Formula & System & Theory & Remark & Result \\
\hline
amorphous 5:1:3 indium-gallium-zinc oxide & In atom (neighbours O at 2.16, 2.18, 2.22, 2.23, 2.46 and 2.53 Å; H at 1.78 Å; nearest metal Zn at 2.97 Å; 1.78 Å from the defect) at interstitial H (charge -1; as H on metal; nearest metals In at 1.8 Å, In at 2.1 Å, Zn at 2.3 Å, In at 3.2 Å and In at 3.3 Å) & LAK ΔSCF on r2SCAN geometries & not checked against measurements; a learned potential made the glass; usually not the lowest form at this charge; includes a lasting rearrangement of the glass; without the cell's charged background, about 0.2 eV higher per unit of positive charge & ΔEB(In 3d) with respect to the pristine-film In average -0.37 eV \\
monolayer MoS2, with one top S in 16 missing & etch step O3(g) → O (on 3 Mo) + O2 (near the surface, with no covalent bond to it) (O3 breaking its O-O bond), 1.40 nm² supercell & r2SCAN+rVV10 & not checked against measurements & E(product) − E(separated reactants) -6.29 eV \\